CHGNet 0.3.0 (machine-learned potential) predicts that LiSc (P4/nmm) (2 + 2 superlattice) has a mean atomic volume of 22.0 Å³ per atom.